TiTaCN in R3m by mTASK → density of states within about 0.4 eV of the Fermi level 0.290 states/eV per atom
Co5Pt2 in C2/m, (001) surface, 11.4 Å film by MACE-MPA-0 (machine-learned potential) → surface energy 2.18 J/m2